Calculated properties

According to r²SCAN, Al6NdLa5O18 (space group #150) (remark: 4f moments left out) has a net magnetization of 0.00 μB per atom.
According to r²SCAN, KCu2Au3 (space group P6/mmm) has a net magnetization of 0.00 μB per atom.